DFT results

| compound | system | method | remark | core-level Zn 2p3/2 binding-energy shift (relative to the substrate's own line) [eV] |
|---|---|---|---|---|
| hydroxylated (0001) surface of wurtzite ZnO with 5.6 bridging OH groups per nm² | surface Zn atom (bonded to H and 3 O; 1.4 Å below the adsorbate-free surface's top heavy atom) beside reacted B2H6 (rearranged), surface concentration Γ = 0.92 nm⁻² | PBEsol ΔSCF on r2SCAN+rVV10 geometries | its lab check passed, but had no case like this; the slab has an unscreened polarization field; the slab's own field lowers the top's lines by roughly 0.2 eV against the substrate's; other products may be lower | 0.37 |